Computed values

## cubic Al₇Ag [#225], Sn_Al defect (next to 2 Ag and 10 Al), 1/28 substitution
DFT (LDA) results
electronic density of states near the Fermi level (within about 0.4 eV): 0.354 states/eV per atom

## ε-TaN [#189], Cl_N defect, 1/18 substitution
DFT-HSE06 results
electronic density of states near the Fermi level (within about 0.4 eV): 0.157 states/eV per atom

## monoclinic Ta₅HfC₆ [#12]
DFT-PBEsol results
electronic density of states near the Fermi level (within about 0.4 eV): 0.278 states/eV per atom

## orthorhombic InAuLa [#62]
r2SCAN+SOC results
electronic density of states near the Fermi level (within about 0.4 eV): 0.642 states/eV per atom

## hexagonal Pd₆Ca₂Ge₃ [#189]
DFT-HSE06 results
electronic density of states near the Fermi level (within about 0.4 eV): 0.372 states/eV per atom

## tetragonal PdNb₂ [#129], Ta_Nb defect (next to 13 Nb and 1 Pd), 1/16 substitution
DFT-r2SCAN results
electronic density of states near the Fermi level (within about 0.4 eV): 0.788 states/eV per atom

## trigonal Al₂Pd₃Hf [#164]
DFT-HSE06 results
electronic density of states near the Fermi level (within about 0.4 eV): 0.354 states/eV per atom

## Ti2CoCu [Fm-3m], Cd substituting for Cu, 1 in 8
DFT-PBEsol results
electronic density of states near the Fermi level (within about 0.4 eV): 1.206 states/eV per atom

## tetragonal Al₇AgLa₂ [#115], Sn_Al defect (site 2 of 5), 1/28 substitution
vdW-DF-cx results
electronic density of states near the Fermi level (within about 0.4 eV): 0.404 states/eV per atom

## monoclinic Pt₂VMoSe₈ [#3]
rVV10 results
electronic density of states near the Fermi level (within about 0.4 eV): 0.408 states/eV per atom
spin polarization ratio near the Fermi energy: -12.05 %
largest local magnetic moment (spin contribution): 0.951 Bohr magnetons

## cubic CuNiYMg [#216], In_Mg defect, 1/8 substitution
DFT-r2SCAN results
electronic density of states near the Fermi level (within about 0.4 eV): 0.645 states/eV per atom

## rhombohedral La₈AsTe₄S₃ [#166], Br_S defect, 1/6 substitution
DFT-PBEsol results
electronic density of states near the Fermi level (within about 0.4 eV): 0.519 states/eV per atom